First-principles data

Crystal, Space group, Method, Atomic volume [Å3/atom]
orthorhombic VGeSi, F222, SevenNet-l3i5 (machine-learned potential), 13.8